{"formula": "cubic gallium(III) antimonide", "sg": "F-43m", "case": "interstitial H at the core of the 30° Shockley partial dislocation with Sb core atoms, Burgers vector 1/6⟨112⟩, line along ⟨110⟩, glide plane (111), core structure: glide set, with its core atoms paired along the line, one defect per 17.3 Å of line", "xc": "HSE06 on r2SCAN geometries", "remark": "the same calculation in r2SCAN missed its lab check in Si; includes the potential of a charged line, which depends on the cell; an electronic state is unsure", "defect–dislocation interaction energy at EF = Eg/2 above the VBM, attraction counted as positive, charge -1 at the core and +1 in bulk [eV]": 0.94, "defect–dislocation binding energy for q = -1, positive for attraction [eV]": 1.15}
{"formula": "SiH2I2* → SiHI2* + H* on Si-terminated NiSi2(111) with 15.6 Si/nm² preadsorbed", "case": "periodic surface cell of 1.15 square nanometres", "xc": "r2SCAN+rVV10//rev-vdW-DF2", "remark": "the same calculation in rev-vdW-DF2 missed its lab check on clean surfaces' barriers; a lower path, on which other bonds change too, may exist; only an estimate, as no saddle converged; it binds differently on the clean surface", "ETS(covered) − ETS(clean), both relative to the gas phase [eV]": -0.12}
{"formula": "wurtzite aluminium nitride", "case": "pair made of a substitutional Mg impurity at the Al site and a N vacancy, charge -1, spin 1/2, about Cs symmetry, nucleus: N with 4 Al at 1.88 to 1.90 Å, 1.9 Å from the atom with the most spin", "xc": "r2SCAN on HSE06 geometries", "remark": "in a test radical the isotropic part was over 25% off the all-electron value", "¹⁴N isotropic hyperfine coupling constant [MHz]": 27.6, "¹⁴N dipolar HFCC A_dip (A∥ = A_iso + 2A_dip) [MHz]": 2.43}
{"formula": "magnesium aluminium oxide spinel", "sg": "Fd-3m", "case": "substitutional Sn impurity at the Al site", "xc": "HSE", "remark": "a charge may not be stable; this method missed its lab check", "lowest value of q among the stable charge states [e]": -3}
{"formula": "bare Cr2O3(01-12)", "case": "reaction Cr* + CH3COOH(g) → Cr(CH3COO)* + H* (on O) at a top Cr atom (originally bonded to 5 O), 1.32 nm² cell", "xc": "ωB97M-V//r2SCAN+rVV10", "remark": "not checked against measurements", "reaction energy of the ligand's uptake [eV]": -2.86}
{"formula": "hydroxylated (0001) surface of α-Al2O3 at a bridging OH coverage of 15.3 nm⁻²", "case": "band of the Al-O stretch of OH bonded to two Al (mixed with the bend of OH bonded to two Al; one mode per cell) at the reacting site before the step O-H* + (O)2MoF4* → (O)3MoF3* + HF (earlier: MoF6 binds at O-H and loses F as HF, then the grafted group loses F as HF to another O-H), slab model with a cell area of 1.4 nm²", "xc": "r2SCAN+rVV10", "remark": "such values missed their lab check in r2SCAN+rVV10; less sure, as it couples to atoms that were held", "ν̃_harm [cm⁻¹]": 719}
{"formula": "clean TiN(100)", "case": "Ti atom (bonded to 4 Br, and to N of the surface) of intact adsorbed TiBr4, 0.86 nm⁻² coverage", "xc": "PBEsol ΔSCF on r2SCAN+rVV10 geometries", "remark": "not checked against measurements; less sure for a transition metal in a compound", "XPS chemical shift of Ti 2p3/2 vs. Ti bonded to 4 Br in TiBr4(g) (adsorbate-free surface work function added) [eV]": -6.13}
{"formula": "hafnium zirconate", "sg": "Pc", "case": "substitutional Co impurity at the Hf site, polar orthorhombic phase, Hf and Zr in alternate (001) planes, charge +1, spin 1, about C1 symmetry, nucleus: O with 1 Co at 1.88 Å, 1 Hf at 2.14 Å and 2 Zr at 2.15 to 2.30 Å, 1.88 Å from the atom with the most spin", "xc": "HSE", "remark": "a lower, rearranged state exists; the ground state is unsure", "PAW-sphere p spin population of the atom [electrons]": -0.061}
{"formula": "a-InGaZnO (In:Ga:Zn = 2:3:1)", "case": "O atom (bonded to 1 Ga and 2 Zn at 1.79 to 2.01 Å), quenched, defect-free, sample ID 8", "xc": "r²SCAN", "remark": "such values missed their lab check; a learned potential made the glass", "¹⁷O C_Q [MHz]": 4.98, "asymmetry parameter of the nuclear quadrupole interaction": 0.66}
{"formula": "trigonal tantalum heminitride", "sg": "P-31m", "case": "Ge diffusion via vacancies, Ta sublattice, paired with V_Ta, rich limits at the elemental references or the onset of spontaneous vacancy formation, other compounds not considered", "xc": "r²SCAN", "remark": "this method missed its lab check; diffusion in real samples may be far faster", "Q with thermal equilibrium vacancies (Ta-rich limit) [eV]": 5.27, "Q with thermal equilibrium vacancies (N-rich limit) [eV]": 3.73}
{"formula": "hydroxylated wurtzite ZnO(0001), with 5.6 bridging OH per nm²", "case": "I atom (bonded to Si; accepting an H bond from O) of intact adsorbed SiH2I2, coverage 0.92 per nm²", "xc": "r2SCAN on r2SCAN+rVV10 geometries", "remark": "the slab has an unscreened polarization field; at best metastable, as a reacted form is lower; a bond of the surface opens", "Q_Bader of I (ground state) [e]": -0.61, "q_Bader(I) with the core hole (hole charge included) [e]": 0.08, "increase in the adsorbate's Bader electron population with the core hole (an overestimate of the charge transfer)": 0.18}
{"formula": "monoclinic gallia", "case": "pair made of a substitutional Ca impurity at the Ga site and a Ga vacancy, on a 4-coordinated Ga (⟨Ga–O⟩ = 1.84 Å) and a 6-coordinated Ga (⟨Ga–O⟩ = 2.00 Å), M = 2 μB (q = +2) and 1 μB (q = +1), metastable structure at q = +2, +1", "xc": "r²SCAN", "remark": "one charge is never the lowest (negative U); the same atoms are lower as another defect; may be a broken-symmetry spin state; one charge would lose its carrier to a band", "generalized coordinate change ΔQ, charge states +2/+1 [amu^½ Å]": 0.94, "maximum atomic displacement between charge states +2 and +1 [Å]": 0.07}
{"formula": "bare (11-20)-oriented 4H-SiC", "case": "etch step Cl2(g) → 2 Cl (each on 1 Si) (Cl2 breaking its Cl-Cl bond), in-plane supercell area: 1.07 nm2", "xc": "r2SCAN+rVV10", "remark": "the saddle may be that of another motion", "Cl-Cl interatomic distance at the saddle point, a bond the reaction breaks [Å]": 2.19, "lower bound on the barrier's imaginary frequency along the reaction coordinate at the transition state [cm⁻¹]": 42}
{"formula": "one Se atom on free-standing monolayer h-BN with a 21.8° tilt grain boundary of pentagons and heptagons containing N–N bonds", "case": "upper-side approach, landing configuration, relaxed defect asymmetric between its two faces", "xc": "r2SCAN+rVV10", "remark": "bonds of the sheet break open", "guest height above the sheet's central plane [Å]": 1.91, "net Bader charge of selenium [e]": 0.73, "magnetic moment in the PAW sphere of Se [μB]": 0.00, "nearest-neighbor distance from guest Se to sheet N [Å]": 1.83, "largest shift in position of a sheet atom [Å]": 2.83, "total m_spin [μB]": 0.00}
{"formula": "MFM capacitor at V = 0 (film: Pca21 ZrO2 (001), both electrodes: TiN (111) with Ti termination)", "case": "8 cation planes thick, rock-salt TiN strained to fit the film, abrupt single-domain model, polarization counted from cubic fluorite, with 1/2 O removed and 1/2 N added for each outermost cation at its top interface", "xc": "TASK on r2SCAN+rVV10 geometries", "remark": "not checked against measurements; a band edge is near the Fermi level in r2SCAN+rVV10, so carriers may spill into the film; electrons in the film probably pin an interface's barrier", "average electron barrier of the two contacts, poled up minus poled down [eV]": -0.14}
{"formula": "monoclinic HfO2(001) film on an amorphous SiO2 substrate", "case": "O vacancy (charge +2; 5.9 Å into the monoclinic HfO2 from the interface; nearest its centre are O at 2.1 Å, Hf at 2.3 Å and Hf at 2.3 Å) in a stack", "xc": "PBEsol on HSE06 geometries", "remark": "atoms' shifts narrowly missed their lab check; one small model of the interface", "defect-induced initial-state O 1s core-level shift for one atom 2.1 Å from the defect center [eV]": 0.86, "defect-induced ΔEB(Hf 4f) (initial state, averaged over 2 atoms 2.3 Å from the defect center, lower of 2 distinct values there) [eV]": 0.46, "initial-state Hf 4f core-electron binding energy shift (ΔCEBE) induced by the defect on one atom lying 2.3 Å from its centre, the higher in value of 2 classes at that radius [eV]": 0.55, "defect-induced initial-state O 1s core-level shift for one atom 2.3 Å from the defect center [eV]": 0.71, "defect-induced initial-state O 1s core-level shift for one atom 2.4 Å from the defect center [eV]": 0.61, "defect-induced O 1s core-level binding energy shift (initial-state approximation, single atom at 2.7 Å from the defect centre, lower-valued of 2 groups there) [eV]": 0.44}